We ran HISS + one-dimensional multiphonon theory with HSE06 coupling on Ge in an interstitial position (Ge_i) in Si-I (net spin 0 μB at charge +2 and 1 μB at charge +1) (remark: one charge is never the lowest (negative U); other routes probably dominate; such values missed their lab check badly, and real capture can be far faster) and found that its hole trapping cross-section at 300 K, direct multiphonon mechanism, trap charge +1 before capture is 1.2e-21 cm².

When Pt in an interstitial position (Pt_i) in beta-Si3N4 (net spin 1 μB at charge -1 and 0 μB at charge -2) is calculated with r²SCAN + one-dimensional multiphonon theory with HSE06 coupling (remark: one charge is never the lowest (negative U); such values missed their lab check badly, and real capture can be far faster), the σ_n (direct multiphonon, 300 K, q = -1) is 4e-20 cm².

We ran HSE06 + one-dimensional multiphonon theory on C on Ge's site next to a vacancy of Ge in diamond-cubic Ge [Fd-3m] (net spin 1 μB at charge -1 and 2 μB at charge -2) (remark: the spin is unsure; depends on the cell's size; other routes probably dominate; such values missed their lab check badly, and real capture can be far faster) and found that its σ_n (direct multiphonon, 300 K, q = -1) is 9.7e-18 cm², its σ_n (direct multiphonon, 150 K, q = -1) is 1.5e-19 cm², its σ_n (direct multiphonon, 450 K, q = -1) is 4.7e-17 cm², its electron trapping coefficient at 300 K via direct multiphonon emission, trap charge state -1 prior to capture is 2.4e-10 cm³/s and its local Arrhenius activation energy of the electron-capture cross-section σ_n at about 300 K, trap charge -1 before capture is 0.12 eV.

We ran HISS + one-dimensional multiphonon theory with HSE06 coupling on As on Ga's site in zinc-blende GaAs [F-43m] (net spin 1 μB at charge +1 and 0 μB at charge 0) (remark: this level is far from its measurements; other routes probably dominate; such values missed their lab check badly, and real capture can be far faster) and found that its σ_n (direct multiphonon, 300 K, q = +1) is 7e-20 cm².

We ran DD-r²SCAN + one-dimensional multiphonon theory with HSE06 coupling on N on O's site in InGaZnO4 [P2/m] (with its cations ordered, on the O site with 2 Ga + 2 Zn neighbours at a mean 1.99 Å, net spin 2 μB at charge +1 and 1 μB at charge 0, in a metastable form at charge 0) (remark: one charge is never the lowest (negative U); such values missed their lab check badly, and real capture can be far faster) and found that its hole trapping cross-section at 300 K, direct multiphonon mechanism, trap charge 0 before capture is 3e-16 cm².

We ran DD-r²SCAN + one-dimensional multiphonon theory with HSE06 coupling on a defect pair of H in an interstitial position and F in an interstitial position (H_i–F_i) in low quartz (SiO2) (net spin 1 μB at charge +1 and 0 μB at charge 0, in a metastable form at charge +1) (remark: from an extrapolated curve; near or past the s-wave limit, so it only shows fast capture; such values missed their lab check badly, and real capture can be far faster) and found that its hole trapping cross-section at 300 K, direct multiphonon mechanism, trap charge 0 before capture is 2.8e-14 cm².

When a vacancy on the O sublattice (V_O) in orthorhombic HfO2 [Pca21, no. 29] (on the O site with 4 Hf neighbours at a mean 2.18 Å, net spin 1 μB at charge -1 and 0 μB at charge -2) is calculated with HSE06 + one-dimensional multiphonon theory (remark: such values missed their lab check badly, and real capture can be far faster), the σ_n (direct multiphonon, 300 K, q = -1) is 2.2e-17 cm², the σ_n (direct multiphonon, 150 K, q = -1) is 6.6e-18 cm², the σ_n (direct multiphonon, 450 K, q = -1) is 3.5e-17 cm², the electron trapping coefficient at 300 K via direct multiphonon emission, trap charge state -1 prior to capture is 1.8e-10 cm³/s and the local Arrhenius activation energy of the electron-capture cross-section σ_n at about 300 K, trap charge -1 before capture is 0.03 eV.

We ran DD-r²SCAN + one-dimensional multiphonon theory with HSE06 coupling on a substitutional Br impurity at the O site (Br_O) in α-Al2O3 (net spin 2 μB at charge +3 and 1 μB at charge +2) (remark: one charge is never the lowest (negative U); the spin is unsure; from an extrapolated curve; the repulsion is overstated; such values missed their lab check badly, and real capture can be far faster) and found that its hole trapping cross-section at 300 K, direct multiphonon mechanism, trap charge +2 before capture is 6.1e-22 cm².

When Li on In's site in bixbyite In2O3 [Ia-3] (on the In site with 6 O neighbours at a mean 2.19 Å, net spin 1 μB at charge +1 and 0 μB at charge 0) is calculated with HISS + one-dimensional multiphonon theory with HSE06 coupling (remark: the same atoms are lower as another defect; the carrier changes its orbital on the way; other routes probably dominate; depends on where the coupling is taken; such values missed their lab check badly, and real capture can be far faster), the σ_n (direct multiphonon, 300 K, q = +1) is 6.7e-18 cm².

When interstitial N in beta-Ga2O3 [C2/m] (net spin 0 μB at charge +3 and 1 μB at charge +2, in a metastable form at charge +3) is calculated with DD-r²SCAN + one-dimensional multiphonon theory with HSE06 coupling (remark: the same atoms are lower as another defect; from an extrapolated curve; other routes probably dominate; depends on where the coupling is taken; such values missed their lab check badly, and real capture can be far faster), the σ_n (direct multiphonon, 300 K, q = +3) is 1.3e-20 cm².

We ran DD-r²SCAN + one-dimensional multiphonon theory with HSE06 coupling on a substitutional Mg impurity at the Si site (Mg_Si) in 4H-SiC (on the quasi-cubic site of Si, net spin 2 μB at charge 0 and 1 μB at charge -1) (remark: the carrier changes its orbital on the way; from an extrapolated curve; such values missed their lab check badly, and real capture can be far faster) and found that its hole trapping cross-section at 300 K, direct multiphonon mechanism, trap charge -1 before capture is 3.7e-15 cm².

We ran HISS + one-dimensional multiphonon theory with HSE06 coupling on W in an interstitial position (W_i) in wurtzite GaN (net spin 2 μB at charge +2 and 1 μB at charge +1, in a metastable form at charge +1) (remark: from an extrapolated curve; near or past the s-wave limit, so it only shows fast capture; such values missed their lab check badly, and real capture can be far faster) and found that its σ_n (direct multiphonon, 300 K, q = +2) is 1e-12 cm².

We ran DD-r²SCAN + one-dimensional multiphonon theory with HSE06 coupling on a substitutional Pt impurity at the Hf site (Pt_Hf) in monoclinic HfZrO4 [Pc, no. 7] (net spin 0 μB at charge -2 and 1 μB at charge -3, in a metastable form at charge -3) (remark: one charge is never the lowest (negative U); such values missed their lab check badly, and real capture can be far faster) and found that its σ_n (direct multiphonon, 300 K, q = -2) is 2.2e-18 cm².

When a substitutional Ir impurity at the In site (Ir_In) in zinc-blende InP (net spin 0 μB at charge +2 and 1 μB at charge +1) is calculated with r²SCAN + one-dimensional multiphonon theory with HSE06 coupling (remark: from an extrapolated curve; other routes probably dominate; such values missed their lab check badly, and real capture can be far faster), the σ_n (direct multiphonon, 300 K, q = +2) is 6.5e-24 cm².

When N on O's site in wurtzite ZnO [P63mc] (net spin 2 μB at charge +1 and 1 μB at charge 0) is calculated with r²SCAN + one-dimensional multiphonon theory with HSE06 coupling (remark: one charge is never the lowest (negative U); one charge would lose its carrier to a band; near or past the s-wave limit, so it only shows fast capture; such values missed their lab check badly, and real capture can be far faster), the hole trapping cross-section at 300 K, direct multiphonon mechanism, trap charge 0 before capture is 3.8e-17 cm².

We ran r²SCAN + one-dimensional multiphonon theory with HSE06 coupling on a defect pair of a vacancy on the Al sublattice and a substitutional Y impurity at the Al site (V_Al–Y_Al) in 2H-AlN (net spin 2 μB at charge -1 and 1 μB at charge -2, in a metastable form at charge -2) (remark: from an extrapolated curve; other routes probably dominate; such values missed their lab check badly, and real capture can be far faster) and found that its hole trapping cross-section at 300 K, direct multiphonon mechanism, trap charge -2 before capture is 2.4e-20 cm².

When a substitutional S impurity at the O site (S_O) in monoclinic ZrO2 (on the O site with 3 Zr neighbours at a mean 2.09 Å, net spin 0 μB at charge +6 and 1 μB at charge +5, in a metastable form at charge +5) is calculated with r²SCAN + one-dimensional multiphonon theory with HSE06 coupling (remark: it has rearranged away from the named sites; one charge is never the lowest (negative U); an unsure charge correction; from an extrapolated curve; near or past the s-wave limit, so it only shows fast capture; such values missed their lab check badly, and real capture can be far faster), the σ_n (direct multiphonon, 300 K, q = +6) is 4e-13 cm².

We ran r²SCAN + one-dimensional multiphonon theory with HSE06 coupling on a substitutional Re impurity at the Si site (Re_Si) in zinc-blende SiGe (an ordered alloy, net spin 1 μB at charge 0 and 0 μB at charge -1) (remark: other routes probably dominate; such values missed their lab check badly, and real capture can be far faster) and found that its σ_n (direct multiphonon, 300 K, q = 0) is 1.4e-24 cm².